Simulation summary

A15 Nb3Ge [Pm-3n], Ta substituting for Ge, 1 in 8 | SevenNet-l3i5 (machine-learned potential) | energy of substitution: 1.19 eV
CsAgSiAs2 [C2/m], neutral Ag vacancy, 30-atom cell | DFT (PBEsol) (remark: doubtful) | total magnetization of the cell: 0.498 Bohr magnetons | maximum local spin moment: 0.070 Bohr magnetons
double perovskite Sr2AlTaO6 [Fm-3m], Rh substituting for Ta, 1 in 4 | WC | total magnetization of the cell: 2 Bohr magnetons | maximum local spin moment: 0.952 Bohr magnetons
monoclinic V₂CaSr₂O₈ [No. 8] | DFT (PBEsol) | ΔE_mix vs. C2/m Ca₃V₂O₈ and C2/m Sr₃V₂O₈: 4.840 meV per atom
monoclinic ZrGe₂ [No. 11] | DFT-LDA | density of states N(E) averaged over approximately EF ± 0.4 eV: 0.297 states/eV per atom
TiRh5Ga4 [P4/mmm], (101) surface, 11.5 Å film | DFT (PBEsol) | density of states N(E) averaged over approximately EF ± 0.2 eV: 0.562 states/eV per atom
rhombohedral GdKTe₂ [No. 166] | HSE06 hybrid DFT | maximum local spin moment: 7.062 Bohr magnetons
orthorhombic Ni₃Ru₄Mo [No. 25] | r2SCAN meta-GGA | density of states N(E) averaged over approximately EF ± 0.4 eV: 1.118 states/eV per atom
CoC4N2H4Cl2 [Cmmm], sheet, 1 layer | r2SCAN meta-GGA | magnetic moment per atom: 0.23 μ_B/atom
Hf5Zn3 [P4/mmm], (110) surface, 11.3 Å film | WC | work function φ: 3.65 eV
cubic Rh₃ScC [No. 221], neutral boron at an interstitial site (Bᵢ), vs. pure elements, 35 atoms/cell | HSE06 hybrid DFT (remark: doubtful: it includes the strain energy of another functional's geometry) | E_form: 1.75 eV
orthorhombic InCa₂ [No. 62], (010) face, thickness t = 8.0 Å | r2SCAN meta-GGA | calculated bandgap: 0.00 eV
orthorhombic SnCoY [No. 62], (100) face, thickness t = 10.8 Å | MACE-MPA-0 (machine-learned potential) | surface energy per unit area: 1.36 J m⁻²
monoclinic Sc₅Y₃N₈ [No. 12], substitutional phosphorus impurity at the nitrogen site (PN) (site 1 of 4), 1/16 substitution | HISS | calculated widest band gap in the vicinity of the Fermi level: 1.207 eV | calculated HOMO-LUMO energy gap ΔEHL: 1.207 eV
tetragonal Zn₄Cu₂La [No. 139], substitutional yttrium impurity at the lanthanum site (YLa), 1/4 substitution | r2SCAN meta-GGA | energy of substitution: -0.25 eV
hexagonal Fe₃VTa₂ [No. 194] | PBEsol+DMFT | largest persistent d-electron local moment in the paramagnet: 0.447 Bohr magnetons | largest unscreened (instantaneous) d-shell local moment: 1.828 Bohr magnetons | quasi-particle mass in units of the bare band mass: 1.392